We ran HSE06 ΔSCF on r2SCAN+rVV10 geometries on a surface O atom (bonded to 2 Al, and to Si of the adsorbate; accepting an H bond from O; level with the adsorbate-free surface's top heavy atom) beside the adsorbed product of the step O-H* + Si2Cl6 → O-Si(SiCl3)Cl2* + HCl (SiCl3 = trichlorosilyl) on hydroxylated α-Al₂O₃(0001) surface with 15.3 bridging OH groups per nm² (coverage = 0.73/nm2) (remark: its lab check passed, but had no case like this; the product may have lower forms) and found that its BE(O 1s) relative to E_vac of the surface prior to adsorption (single-line experimental calibration) is 534.44 eV and its ΔBE(O 1s) vs. the substrate peak is 0.29 eV.